Simulation summary

HSE06 predicts that defect complex of C_O and H near the interface of amorphous HfO2 on amorphous InGaZn4O7 (6.2 angstroms inside the InGaZn4O7 (amorphous) from interface 1) (remark: one site in one model; includes a wider rearrangement of the stack; an unsure charge correction; not checked against measurements) has a binding energy (positive if bound) relative to interstitial H 5.8 Å into the amorphous InGaZn4O7, Fermi level at the VBM of amorphous InGaZn4O7 of 0.27 eV, a binding energy (positive if bound) relative to interstitial H 5.8 Å into the amorphous InGaZn4O7, Fermi level at mid-gap of amorphous InGaZn4O7 of 0.27 eV and a H dissociation energy to interstitial H 5.8 Å into a-InGaZn4O7, E_F at the CBM of a-InGaZn4O7 of 0.27 eV.